{"compound": "H interstitial near the interfaces of ZrO2 on SiO2 on Si(001)", "system": "0.7 Å into the amorphous SiO2 from interface 2, the first interface of SiO2 with ZrO2, bonded to 1 O at charge +1, bonded to 1 Zr at charge -1", "method": "DFT-HSE06", "remark": "one site in one model; the H stays a proton, with its electrons on the stack's own atoms; its depth differs with its charge; this method missed its lab check", "effective correlation energy U (charge 0) [eV]": -3.95}
{"compound": "Si on C's site near the interface of nitrided SiO2 on 4H-SiC(11-20)", "system": "6.8 Å into the 4H-SiC from interface 2, at a site bonded to 4 Si", "method": "DFT-r2SCAN", "remark": "one site in one model; the same calculation in HSE06 missed its lab check", "effective correlation energy U (charge +1) [eV]": 0.38}